Calculated properties

CaFeO$_{6}$Sc$_{2}$ [R$\bar{3}$] was studied in CHGNet 0.3.0 (machine-learned potential), where its bulk modulus equals 88 GPa.

Within MACE-MPA-0 (machine-learned potential), CuGaV$_{2}$ [Ama2] is found to have a bulk modulus of 120 GPa.

La$_{2}$ScSn$_{2}$ [Immm] was studied in DFT-r2SCAN, where its bulk modulus equals 60 GPa.

Within MACE-MPA-0 (machine-learned potential), PbSn5Se6 [C2/m] is found to have a bulk modulus of 46 GPa.

Within PET-OMat-S (machine-learned potential), Mg2PbSnS4 [P2/m] is found to have a bulk modulus of 61 GPa.

Within DFT-PBEsol, CaPtP6 [C2/m] (on the lattice of SrPtP6) is found to have a bulk modulus of 40 GPa.

Within DFT-PBEsol, RbHg2AlTe4 [I222] is found to have a bulk modulus of 16 GPa.

Within MACE-MPA-0 (machine-learned potential), NaNdTa2O6 [Fm-3m] is found to have a bulk modulus of 204 GPa.